{"formula": "ScRhAu2", "sg": "P4/mmm, No. 123", "xc": "LDA", "volume [Å3/atom]": 16}
{"formula": "TaZrV2N4", "sg": "Pmm2", "xc": "HSE06", "volume [Å3/atom]": 10}
{"formula": "CdZn3Te4", "sg": "Pm, No. 6", "xc": "r2SCAN", "volume [Å3/atom]": 30}
{"formula": "Mg4ZnS4Te", "sg": "I-4, No. 82", "xc": "LC-ωPBE", "volume [Å3/atom]": 23}